| Crystal | Space group | System | Method | Remark | Result |
|---|---|---|---|---|---|
| Ba2MgBi2 | Cmc21 | interstitial Ba | r2SCAN+rVV10 with HSE06 band edges | further charges may be stable | double donor level (2+/+) above E$_{v}$ 0.92 eV; double donor level (2+/+) below E$_{c}$ 0.03 eV; donor level (+/0) above E$_{v}$ 0.94 eV; donor ionization energy (+/0) 0.01 eV |
| InGeSe | R-3m, no. 166 | - | r2SCAN+rVV10 | - | Ge–Ge nearest-neighbor distance 2.46 Å; minimum In–Ge interatomic distance 2.62 Å; minimum In–Se interatomic distance 2.64 Å |
| BaNd$_{2}$Mn$_{2}$O$_{7}$ | I4/mmm, no. 139 | $\mathrm{V_{Ba}}^{×}$, barium-rich environment | r2SCAN+U | - | E$_{f}$ 5.72 eV |
| Ba2GaSbS5 | Pnma | (010) surface, ending in Ba over S, from the bulk band edges | HSE06 hybrid DFT | - | ionization potential 4.14 eV |
| smithsonite (ZnCO3) | R-3c | self-trapped electron | r2SCAN meta-GGA | - | energy gain of the trapped state over the delocalized state 0.59 eV; level position below the CBM 2.72 eV; strain energy of the distorted lattice 2.13 eV; activation energy for hopping 0.59 eV |
| MgBe$_{2}$S$_{3}$ | Cc, no. 9 | $\mathrm{Ho_{Mg}}$ | r2SCAN with HSE06 band edges | further charges may be stable | emission linewidth at room temperature for hole capture by the 0 charge state 0.44 eV |
| Sn$_{0.75}$Mo$_{0.25}$Ni$_{3}$ | Pmmn, no. 59 | chemically disordered alloy | r2SCAN meta-GGA | - | heat of mixing 14.2 meV per atom; interaction parameter Ω 0.304 eV per shared site; D$_{calc}$ 9.77 g/cm³; relative excess volume V^E/V$_{Vegard}$ 0.0 % |
| Mg3N2 | R-3c | (10-11) surface, ending in Mg over N, Mg and N | r2SCAN meta-GGA | - | specific surface energy 2.11 J/m^2 |
| zinc-blende CdTe | F-43m, no. 216 | nearest-neighbor $\mathrm{Na_{Cd}}$–$\mathrm{P_{Te}}$ pair | HSE06 hybrid DFT | - | pair binding energy for E$_{F}$ = E$_{v}$ + E$_{g}$/2 (energy cost of separating the pair) -0.35 eV; pair binding energy for n-type limit, E$_{F}$ = E$_{c}$ (energy cost of separating the pair) -0.67 eV |
| SrMg$_{3}$Si$_{3}$(041) | Cmcm, no. 63 | terminated by Sr over Mg | r2SCAN meta-GGA | - | work function φ 2.41 eV |
| Cu$_{2}$P$_{7}$ | C2/m, no. 12 | $\mathrm{N_{P}}$, crystallographic position 8j, x/a = 0.12, y/b = 0.34, z/c = 0.17 | r2SCAN with HSE06 band edges | - | acceptor ionization energy (0/-) 1.19 eV; acceptor level (0/-) below E$_{c}$ 0.10 eV |
| Sr$_{2}$Rh$_{4}$GaSb$_{3}$(100) | P-4m2, no. 115 | terminated by SrRh$_{2}$Sb$_{2}$ over SrRh$_{2}$GaSb | r2SCAN meta-GGA | - | work function φ 3.90 eV |